Calculations on Ba1 O6 Pb1 Sn2 [#44] (temperature: 300, carriers: electrons, doping: 19) with DFT (r2SCAN) yield a polar phonon's effective energy of 40 meV and a longitudinal modulus, as AMSET was given it of 259 GPa.
Calculations on tetragonal TlInTe2 [I4/mcm] (temperature: 300, carriers: electrons, doping: 19) with phonons at Γ and the response to a field (r2SCAN+rVV10) yield a polar phonon's effective energy of 9 meV.
Calculations on In1 O4 Rb2 Sc1 [#10] (temperature: 300, carriers: electrons, doping: 19) with DFT (r2SCAN) yield a polar phonon's effective energy of 58 meV and a longitudinal modulus, as AMSET was given it of 176 GPa.